1. B₄P₄N₄Se₃ in C2/m: r²SCAN with independent particles and HSE06's gap, at 589 nm birefringence at 589 nm, if that lies below the direct gap 0.099, refractive index at 589 nm, if that lies below the direct gap 2.19
2. SnTi₂BaO₆ in R3m: r²SCAN with independent particles and HSE06's gap, at 589 nm birefringence at 589 nm, if that lies below the direct gap 0.210, refractive index at 589 nm, if that lies below the direct gap 2.51